DFT results

the gas-phase dissociation Al(MeCp) → Al + MeCp | r2SCAN-D4//ωB97X-D3(BJ) (remark: not checked against measurements) | 0 K bond dissociation energy 3.80 eV
layer-ordered wurtzite GaN with Sc on 33.3% of cation sites, all in every second (0001) cation layer, zero stress, Ga32Sc16N48 supercell, homogeneous polarization switching via the layered hexagonal phase | PBEsol | spontaneous polarization Ps (half the switched charge along c) 118.0 μC/cm²